Calculated properties

Ga3AlSrBaO8 (No. 143) by rMS-RPBEl (remark: doubtful: the cell and its end members may not have kept one structure) → mixing energy relative to BaSrAl4O8 and BaSrGa4O8 in the P-31m structure 1.697 meV atom⁻¹